First-principles data

Calculations on trigonal PtSc6Te2 in P31m, trigonal with DFT (r2SCAN) yield a density of electronic states g(E) within roughly 0.4 eV on either side of the Fermi level of 0.997 states/eV per atom. Calculations on kotulskite (PdTe) in P63/mmc with DFT (r2SCAN) yield a density of electronic states g(E) within roughly 0.4 eV on either side of the Fermi level of 0.501 states/eV per atom. Calculations on a neutral vacancy on the molybdenum sublattice (next to 6 Mo and 2 Ti) in orthorhombic Mo3Ti in Cmmm, orthorhombic (36-atom cell) with DFT (r2SCAN) yield a density of electronic states g(E) within roughly 0.4 eV on either side of the Fermi level of 0.888 states/eV per atom. With vdW-DF2, we obtain for Au substituting for Ni (site 2 of 2) in Pt2Ni3Cu5 in P-6m2 (11.1% Au) a density of electronic states g(E) within roughly 0.4 eV on either side of the Fermi level of 0.808 states/eV per atom. Calculations on NdFe4Al8 in I4/mmm with hybrid DFT (HSE06) yield a density of electronic states g(E) within roughly 0.4 eV on either side of the Fermi level of 0.320 states/eV per atom, a spin polarization near the Fermi level of -25.93 % and a largest local spin magnetic moment μ_spin of 2.968 Bohr magnetons. Calculations on a neutral Si-on-Mg antisite in MgNiSi3 in I4mm (25-atom cell) with r2SCAN-L yield a density of electronic states g(E) within roughly 0.4 eV on either side of the Fermi level of 0.288 states/eV per atom. With DFT (r2SCAN), we obtain for tetragonal AlAg8 in I4/mmm, tetragonal a density of electronic states g(E) within roughly 0.4 eV on either side of the Fermi level of 0.266 states/eV per atom. With DFT (PBEsol), we obtain for cubic ZnNiY2 in Fm-3m, cubic a density of electronic states g(E) within roughly 0.4 eV on either side of the Fermi level of 0.687 states/eV per atom, a G_VRH of 36.86 GPa, a Young's modulus E in the Hill approximation of 95.87 GPa, a C11 of 129.5 GPa, a C12 of 55.39 GPa and a C44 of 36.71 GPa. Calculations on gallium at the indium position in orthorhombic In2PtSc in Cmcm, orthorhombic (1 in 16) with DFT (PBEsol) yield a density of electronic states g(E) within roughly 0.4 eV on either side of the Fermi level of 0.431 states/eV per atom. With hybrid DFT (HSE06), we obtain for the neutral hydrogen interstitial in trigonal Al3In2PdY3 in P31m, trigonal (27-atom cell) a density of electronic states g(E) within roughly 0.4 eV on either side of the Fermi level of 0.261 states/eV per atom. With SOGGA, we obtain for chromium at the vanadium position in tetragonal AuVZr2N in P4/mmm, tetragonal (25% Cr) a density of electronic states g(E) within roughly 0.4 eV on either side of the Fermi level of 0.651 states/eV per atom, a spin polarization near the Fermi level of 1.21 %, a total spin magnetic moment of the cell of 0.626 Bohr magnetons and a largest local spin magnetic moment μ_spin of 0.838 Bohr magnetons. With DFT (LDA), we obtain for hexagonal Ir3Mo in P63/mmc, hexagonal a density of electronic states g(E) within roughly 0.4 eV on either side of the Fermi level of 0.629 states/eV per atom.